Computed values

At the hybrid DFT (HSE06) level, MgTe (No. 136) (uniaxial [100] strain of -0.5%) shows a strong-absorption edge at α = 10 × 10⁴ cm⁻¹ of 4.191 eV, a power reflection coefficient at 589 nm of 15.65 %, an optical constant n at 589 nm of 2.309, a 589 nm extinction coefficient of 0.000, an optical constant n at 193 nm of 2.178 and a 193 nm extinction coefficient of 2.131.
At the LAK level, Na2CdSiSe4 (I-42m) shows a strong-absorption edge at α = 10 × 10⁴ cm⁻¹ of 3.138 eV, a power reflection coefficient at 589 nm of 17.14 %, an optical constant n at 589 nm of 2.413, a 589 nm extinction coefficient of 0.008, an optical constant n at 193 nm of 2.313 and a 193 nm extinction coefficient of 1.211.
At the DFT (r2SCAN) level, CdSnO3 (R-3c) shows a strong-absorption edge at α = 10 × 10⁴ cm⁻¹ of 3.369 eV, a power reflection coefficient at 589 nm of 14.97 %, an optical constant n at 589 nm of 2.261, a 589 nm extinction coefficient of 0.050, an optical constant n at 193 nm of 2.309 and a 193 nm extinction coefficient of 0.750.
According to DD-r2SCANH, thortveitite-type Mg2As2O7 has a strong-absorption edge at α = 10 × 10⁴ cm⁻¹ of 8.175 eV, a power reflection coefficient at 589 nm of 5.613 %, an optical constant n at 589 nm of 1.621, a 589 nm extinction coefficient of 0.000, an optical constant n at 193 nm of 1.769 and a 193 nm extinction coefficient of 0.000.
At the hybrid DFT (HSE06) level, MgHf2O5 (Cmcm) shows a strong-absorption edge at α = 10 × 10⁴ cm⁻¹ of 7.121 eV, a power reflection coefficient at 589 nm of 8.908 %, an optical constant n at 589 nm of 1.851, a 589 nm extinction coefficient of 0.000, an optical constant n at 193 nm of 2.252 and a 193 nm extinction coefficient of 0.000.
According to r2SCAN+rVV10, PdTeO3 (P21/m) (-1% biaxial strain in the (001) plane) has a strong-absorption edge at α = 10 × 10⁴ cm⁻¹ of 2.033 eV, a power reflection coefficient at 589 nm of 25.69 %, an optical constant n at 589 nm of 2.928, a 589 nm extinction coefficient of 0.574, an optical constant n at 193 nm of 1.957 and a 193 nm extinction coefficient of 1.389.
According to mTASK, Ba3SnO4 (No. 38) has a strong-absorption edge at α = 10 × 10⁴ cm⁻¹ of 3.941 eV, a power reflection coefficient at 589 nm of 11.25 %, an optical constant n at 589 nm of 2.009, a 589 nm extinction coefficient of 0.000, an optical constant n at 193 nm of 1.975 and a 193 nm extinction coefficient of 0.637.
According to hybrid DFT (HSE06), Be6CdHgSe8 (No. 216) has a strong-absorption edge at α = 10 × 10⁴ cm⁻¹ of 3.909 eV, a power reflection coefficient at 589 nm of 18.84 %, an optical constant n at 589 nm of 2.534, a 589 nm extinction coefficient of 0.000, an optical constant n at 193 nm of 3.456 and a 193 nm extinction coefficient of 1.651.
According to DFT (r2SCAN), Sr2SnF8 (C2/m) has a strong-absorption edge at α = 10 × 10⁴ cm⁻¹ of 7.285 eV, a power reflection coefficient at 589 nm of 3.433 %, an optical constant n at 589 nm of 1.455, a 589 nm extinction coefficient of 0.000, an optical constant n at 193 nm of 1.593 and a 193 nm extinction coefficient of 0.056.
According to DFT (r2SCAN), Be4MgTe5 (No. 119) has a strong-absorption edge at α = 10 × 10⁴ cm⁻¹ of 3.903 eV, a power reflection coefficient at 589 nm of 21.89 %, an optical constant n at 589 nm of 2.758, a 589 nm extinction coefficient of 0.000, an optical constant n at 193 nm of 1.726 and a 193 nm extinction coefficient of 2.998.
According to OFR2, Ni2In-type CaH2 (initial space group P63/mmc) has a strong-absorption edge at α = 10 × 10⁴ cm⁻¹ of 2.769 eV, a power reflection coefficient at 589 nm of 17.97 %, an optical constant n at 589 nm of 2.471, a 589 nm extinction coefficient of 0.000, an optical constant n at 193 nm of 1.140 and a 193 nm extinction coefficient of 1.572.
At the DFT (LDA) level, CaSn2Se3 (No. 164) shows a strong-absorption edge at α = 10 × 10⁴ cm⁻¹ of 1.619 eV, a power reflection coefficient at 589 nm of 47.16 %, an optical constant n at 589 nm of 5.142, a 589 nm extinction coefficient of 1.095, an optical constant n at 193 nm of 0.930 and a 193 nm extinction coefficient of 1.697.